Computed values

crystal  space group  case  theory  remark  result
GeLa2MgO6  No. 148  La_Mg  r²SCAN with HSE06 band edges  -  unpaired electrons (charge +1) 0.00; unpaired electrons (charge 0) 1
La4CuO7 (lanthanum copper oxide)  No. 12  (20-1) face, terminated by O over La  DFT (r2SCAN)  -  moment within spheres of topmost atoms (Cu) 0.42 μB
Rb2Pd3Se4 (rubidium palladium selenide)  No. 70  Pd_i, at the chemical potential limit most favorable to the defect  r²SCAN+rVV10 with HSE06 band edges  further charges may be stable  formation energy with Fermi level at valence band top (charge +1) 0.61 eV; formation energy with Fermi level at valence band top (charge 0) 0.79 eV
HfZrO4 (hafnium zirconium oxide)  No. 7  Mg_Hf–Sr_Hf center, ordered mixed crystal  hybrid DFT (HSE06)  the host may rearrange around Mg_Hf–Sr_Hf(-2)  binding energy (positive if they attract) (Mg_Hf(-2) + Sr_Hf(0) → Mg_Hf–Sr_Hf(-2)) 1.18 eV
La6Si7Br3  Pmmn  (001) surface, ending in Br over 2 Br, 2 La and Si  DFT (r2SCAN)  -  work function 4.49 eV
Bi2Mg4O9 (bismuth magnesium oxide)  No. 165  N_O, Wyckoff 6f, x = 0.3, y = 0, z = 0.25  r²SCAN with HSE06 band edges  -  unpaired electrons (charge +3) 2; unpaired electrons (charge +2) 1; unpaired electrons (charge +1) 0.00; unpaired electrons (charge 0) 1; unpaired electrons (charge -1) 0.00
beta-Ga2O3  No. 12  F_O–Li_Ga center  hybrid DFT (HSE06)  -  binding energy (positive if they attract) (Fermi level at the host's own trapped hole's level) 0.33 eV; binding energy (positive if they attract) (Fermi level at mid-gap) 1.65 eV; binding energy (positive if they attract) (Fermi level at the conduction band's bottom) 1.65 eV; binding energy (positive if they attract) (between neutral defects) 4.22 eV
B8 MgTe  -  (11-24) face, terminated by MgTe over MgTe  r²SCAN+rVV10  -  tensile surface stress averaged over directions 0.8 N/m
BaMg2P2 (barium magnesium phosphide)  No. 164  V_Ba  r²SCAN+rVV10 with HSE06 band edges  -  zero phonon line (electron capture at charge -1) 1.19 eV; relaxation energy (electron capture at charge -1) 0.35 eV; mean phonon energy (electron capture at charge -1) 30 meV; lower bound on the Huang Rhys factor (electron capture at charge -1) 11.8; classical barrier to nonradiative capture (electron capture at charge -1) 0.49 eV; emission peak if radiative (electron capture at charge -1) 0.83 eV
RuSi0.5Hf0.5  Pm-3m  random alloy  hybrid DFT (HSE06)  -  calculated band gap 0.38 eV
BiIn2GaS6 (bismuth indium gallium sulfide)  No. 11  (001) face, terminated by S over S and Bi  r²SCAN+rVV10  -  surface energy 0.53 J/m²
wurtzite GaN  P63mc  O on N's site next to Zn on Ga's site  hybrid DFT (HSE06)  -  binding energy (positive if they attract) (Fermi level at the valence band's top) 0.54 eV; binding energy (positive if they attract) (Fermi level at mid-gap) 0.87 eV; binding energy (positive if they attract) (Fermi level at the conduction band's bottom) 0.87 eV; binding energy (positive if they attract) (between neutral defects) 3.73 eV
intermetallic WBe22  No. 227  (110) face, terminated by 5 Be over WBe6  DFT (r2SCAN)  -  work function 4.47 eV
AgMgNiF6 (silver magnesium nickel fluoride)  No. 15  (010) face, terminated by Mg over 2 F and NiF2, from the bulk band edges  hybrid DFT (HSE06)  -  ionization potential 7.78 eV
BaPtO3 (barium platinum oxide)  No. 186  (10-10) face, terminated by Ba over O, from the bulk band edges  DFT (r2SCAN)  -  ionization potential 3.73 eV
AgTiF6 (silver titanium fluoride)  No. 2  (01-1) face, terminated by F over 2 F, from the bulk band edges  DFT (r2SCAN)  -  electron affinity 7.94 eV
Al4SnSe7 (aluminum tin selenide)  No. 7  Al_i  r²SCAN+rVV10 with HSE06 band edges  further charges may be stable  unpaired electrons (charge +3) 0.00; unpaired electrons (charge +2) 1; unpaired electrons (charge +1) 0.00; unpaired electrons (charge -1) 0.00
LiSiB6  Cmce  (010) surface, ending in Li over Si, from the bulk band edges  DFT (r2SCAN)  -  ionization potential 5.86 eV
intermetallic La2NiGa10  No. 139  (101) face, terminated by Ga over Ga, Ga, Ga and La  DFT (r2SCAN)  -  outer atoms move out from slab middle (Ga) -0.21 Å
AgF6Sb  No. 206  electron self-trapping  DFT (r2SCAN)  -  trapping energy 0.32 eV; level below conduction band 1.78 eV; distortion energy 1.46 eV
BS2  No. 14  (100) face, terminated by S over 2 S, from the bulk band edges  r²SCAN+rVV10  -  ionization potential 6.04 eV
YPdIn  P-62m  neutral Y vacancy, Y-rich  DFT (r2SCAN)  -  defect formation energy 3.33 eV
ordered zinc-blende As2GaIn  -  diffusion of the S_As-V_As complex, +2 charge state  RPA+ on r²SCAN's orbitals  The search reached its limit of time before it had tried every likely hop, so a lower path is likelier than usual; The guest and the vacancy have formal charges of one sign, so they may repel, and be kept together only by the definition; this method missed its lab check  migration barrier (along [0 1 0]) 2.29 eV
As4Ca3Ge2  No. 14  P_As, 4e site at (0.03, 0.69, 0.22), most favorable growth conditions for the defect  r²SCAN with HSE06 band edges  -  formation energy with Fermi level at valence band top (charge 0) 0.03 eV